{"compound": "AuNi4", "space_group": "Immm, no. 71", "method": "MS-B86bl", "remark": "doubtful: it includes the strain energy of another functional's geometry", "formation energy [eV per atom]": 0.1}
{"compound": "MoNi4V", "space_group": "Pmmm, no. 47", "system": "periodic 1/1 multilayer", "method": "r2SCAN+rVV10", "formation energy [eV per atom]": -0.1}
{"compound": "Al3CoNi2PtRu", "space_group": "R3m, no. 160", "system": "periodic 2/2 multilayer", "method": "r2SCAN meta-GGA", "remark": "doubtful: it includes the strain energy of another functional's geometry", "formation energy [eV per atom]": -0.6}
{"compound": "Hf4Os2Al3In3", "space_group": "P-3m1", "system": "2 + 2 superlattice", "method": "r2SCAN meta-GGA", "formation energy [eV per atom]": -0.3}
{"compound": "CuHg2GaSe2S2", "space_group": "Fmm2", "system": "1 + 1 superlattice", "method": "SevenNet-0 (machine-learned potential)", "formation energy [eV per atom]": -0.3}
{"compound": "AlCa4Zn2", "space_group": "R-3m, no. 166", "method": "DFT (PBEsol)", "formation energy [eV per atom]": -0.1}
{"compound": "ordered CsPbAs0.5P0.5", "space_group": "R3m, no. 160", "system": "periodic 2/2 multilayer", "method": "HSE06 hybrid DFT", "formation energy [eV per atom]": -0.3}
{"compound": "ordered LaPd2SbAs0.5P0.5", "space_group": "P21/m, no. 11", "system": "periodic 2/2 multilayer", "method": "r2SCAN+SOC", "remark": "doubtful: it includes the strain energy of another functional's geometry", "formation energy [eV per atom]": -1.0}
{"compound": "As2BiHg2Sb", "space_group": "Pc, no. 7", "system": "periodic 2/2 multilayer", "method": "OFR2", "remark": "doubtful: it includes the strain energy of another functional's geometry", "formation energy [eV per atom]": 0.1}
{"compound": "CaSe2Y", "space_group": "P4/mmm, no. 123", "method": "RPA@r2SCAN", "formation energy [eV per atom]": -2.1}
{"compound": "SeSn3", "space_group": "Pmm2, no. 25", "method": "rMS-RPBEl", "formation energy [eV per atom]": -0.1}
{"compound": "GeSiTaV2Zr", "space_group": "Pm, no. 6", "system": "periodic 2/2 multilayer", "method": "r2SCAN meta-GGA", "formation energy [eV per atom]": -0.7}